When ScB3N4 [Amm2] (Ima2 order) is calculated with HSE06 hybrid DFT, the V/N is 8.1 A^3/atom.

We ran optPBE-vdW on SeTe [C2/m] (-2% biaxial strain in the (001) plane) and found that its V/N is 31.6 A^3/atom.

We ran PET-OMAD-S (machine-learned potential) on BaIn4As2 [C2/m] and found that its V/N is 27.3 A^3/atom.

We ran GFN1-xTB (tight binding) on In5N4P [R3m] (+2% uniaxial strain along [11-20]) and found that its V/N is 19.2 A^3/atom.